Ca₃Pt₇Si₂ (R3̄m, no. 166)
functional: DFT (r2SCAN)
nearest neighbours (Pt–Si): 2.39 Å
nearest neighbours (Pt–Pt): 2.76 Å
nearest neighbours (Ca–Si): 3.20 Å
nearest neighbours (Ca–Pt): 3.23 Å